[r2SCAN] Zr2CrAg in P4/nmm: E_form = 0.0 eV/atom
[r2SCAN] Mn13Pd7Zn in C2: bulk modulus B0 = 115 GPa
[a test of r2SCAN's magnetic order (no splitting calculated)] Ca2MnRuO6 in P2_1/c (remark: not an altermagnet): HSE06 mean altermagnetic band splitting = 0.000 eV
[r2SCAN] FeGa in P4/mmm: magnetisation μ_0M computed with the r²SCAN functional = 0.00 T